compound  symmetry  system  theory  remark  result
6-atom titanium cluster on the (110) surface of tungsten  -  lowest-energy structure found, unreacted with the surface  GGA-PBEsol  the same calculation in r2SCAN+rVV10 missed its lab check  binding energy per atom against isolated adatoms (positive if bound) 0.39 eV; energy to detach one atom as an isolated adatom 0.51 eV; energy per atom relative to the bulk metal -0.41 eV; binding energy per atom against free atoms (positive if bound) 6.23 eV; energy to split into adsorbed clusters of 4 and 2 atoms 0.61 eV; energy to split into adsorbed clusters of 3 and 3 atoms 0.72 eV
methylated amorphous SiO2 (a model of SiOCH), with 2.8 Si-CH3 and 1.4 OH per nm²  -  H2O adsorbed on a full inhibitor layer of acetic acid (bound by AcOH + OH* → C2H3O2* + H2O; 0.7 per nm²), 1.45 nm² cell  r2SCAN+rVV10  one patch of a glass that a learned potential made; the slab may have a lower form  shortest distance from the molecule's H to the surface's O 1.97 Å; net Bader charge of the adsorbed molecule -0.03 e
CC(O)O* → CO₂* + C* on Ir(111)  -  -  harmonic transition-state theory on RPBE//rev-vdW-DF2  -  log10 of the forward rate constant in s⁻¹ (200 °C) 7.9; log10 of the forward rate constant in s⁻¹ (300 °C) 8.9; log10 of the forward rate constant in s⁻¹ (400 °C) 9.6; log10 of the backward rate constant in s⁻¹ (300 °C, per site at unit coverages) 1.8
gaseous InClI  -  name: chloroiodoindium  binary-encounter-Bethe (BEB) theory on Hartree-Fock orbitals with an ωB97M-V threshold  not checked against measurements  total electron-impact ionization cross section at 10 eV 0.188 Å²; total electron-impact ionization cross section at 12 eV 1.03 Å²; total electron-impact ionization cross section at 15 eV 3.18 Å²; total electron-impact ionization cross section at 20 eV 6.28 Å²; total electron-impact ionization cross section at 30 eV 9.64 Å²; total electron-impact ionization cross section at 50 eV 12.0 Å²
gas-phase ion-pair formation e⁻ + AlCl2(OSiMe3) → AlCl(OSiMe3)⁺ (rearranged) + Cl⁻ + e⁻  -  -  PBE0-D3(BJ)//ωB97X-D3(BJ)  not checked against measurements  thermochemical threshold energy at 0 K 8.12 eV
vacancy-compensated Ca-doped Hf₀.₅Zr₀.₅O₂ (monoclinic, P21/c) with 3.12% Ca on cation sites and 1.56% vacancies on O sites  -  on a (001) polar-phase template at +2% epitaxial strain, in its own energetically favored orientation, one Zr₁₆Hf₁₅CaO₆₃ quasirandom configuration  r²SCAN  not checked against measurements  mean static permittivity (at fixed strain) 18.7; static permittivity normal to the film (at fixed strain, with its long axis in the film's plane and its twofold axis in the film's plane) 20.9; mean optical permittivity 4.63; lowest principal static permittivity (at fixed strain) 15.8; middle principal static permittivity (at fixed strain) 19.2; highest principal static permittivity (at fixed strain) 21.0
one ruthenium atom incorporated on the silicon sublattice of CoSi at 0.6 Å below the Co/Si-terminated (100) face  -  -  BEEF-vdW on rescaled rev-vdW-DF2 geometries  the same calculation in rev-vdW-DF2 missed its lab check on pure metals; the clean slab may be magnetic  substitution energy (Ru taken from solid Ru, Si returned to solid Si) 1.97 eV
amorphous InGaZnO4 of low density (5.53 g/cm³)  -  In atom (neighbours O at 2.14, 2.16, 2.18, 2.22 and 2.31 Å; nearest metal Ga at 3.11 Å; 2.08 Å from the defect) at an O vacancy (charge +1; the missing O was bonded to 2 In and 1 Zn; nearest metals In at 2.1 Å, In at 2.1 Å, Zn at 2.7 Å, Zn at 3.6 Å and Zn at 3.7 Å)  r²SCAN  a learned potential made the glass; it may ionize in a larger cell; this form is never the stable one in HSE06  net s spin on the atom (in its PAW sphere) 0.051 electrons; net p spin on the atom (in its PAW sphere) 0.033 electrons; net d spin on the atom (in its PAW sphere) 0.006 electrons
AlAs  F-43m  twin lamella three spacings thick on (111), both faces together  PBEsol on r2SCAN geometries  -  step in an electron's potential energy across the fault (going towards the cation face) 0.048 eV
indium gallium oxide (amorphous, 1 In per 5 Ga)  -  O atom (bonded to 4 Ga; 3.05 Å from the defect) at an O vacancy holding two H (charge +2; as one H on metal and a hydroxyl; the missing O was bonded to 3 Ga; nearest metals Ga at 2.0 Å, Ga at 2.2 Å, Ga at 2.6 Å, Ga at 3.2 Å and Ga at 3.4 Å)  r²SCAN  not checked against measurements; a learned potential made the glass; without the cell's charged background, about 0.2 eV higher per unit of positive charge; with the core hole its sign may differ  initial-state O 1s binding-energy shift (relative to its element's mean in the defect-free film) 0.26 eV; initial-state O 1s binding-energy shift (relative to the same atom without the defect) 0.02 eV
CH₃NCH adsorbate on NiSi₂(111), Si-terminated  -  -  rev-vdW-DF2  this method missed its lab check  formation energy (against CH4(g), NH3(g) and H2(g)) 2.36 eV
β-Si3N4(0001) with 6.0 NH2 and 6.0 NH per nm²  -  etch step (*N)2(*NH)Si(OH) + HF(g) → (*N)2SiF(OH)···*NH2 (HF adding across the Si-N back bond (to *NH)), 1.50 nm² cell  r2SCAN+rVV10  charges from the smooth valence density  total Bader charge of the atoms that came from the gas (with the products adsorbed) -0.37 e
gaseous SiCl2(NCO)  -  name: dichloro(isocyanato)silicon  ωB97X-D3(BJ)  -  Hirshfeld charge on the Si atom 0.37 e; Hirshfeld charge on each Cl atom -0.10 e; Hirshfeld charge on the isocyanato ligand -0.17 e; Hirshfeld spin population on the Si atom 0.67; Hirshfeld spin population on each Cl atom 0.11; Hirshfeld spin population on the isocyanato ligand 0.11
gaseous CoO2  -  name: cobalt dioxide  ωB97X-D3(BJ)  a ground state's spin is unsure  zero-point energy 0.101 eV
wurtzite gallium nitride  No. 186  Al substitutional on Ga neighboring a Ga vacancy, charge -2, spin 1/2, about C1 symmetry, nucleus: Ga with 4 N at 1.94 to 1.96 Å, 4.74 Å from the atom with the most spin  PBEsol on HSE06 geometries  the isotropic part lacks core polarization  isotropic ⁶⁹Ga hyperfine coupling a 8.14 MHz; axial ⁶⁹Ga hyperfine coupling b (A∥ = a + 2b) 1.89 MHz
reaction Mo((CH3)3CN)* → Mo(CH3C(CH2)(CH3)N)* + H* on Si-terminated tetragonal MoSi2(112)  -  -  RPBE//rev-vdW-DF2  this method puts whole depositions too far uphill  reaction energy (each species adsorbed separately) -0.08 eV